Simulation summary

monoclinic SrCoRuO5 (C2/c)
functional: HSE06
net magnetic moment: 0.12 μB/atom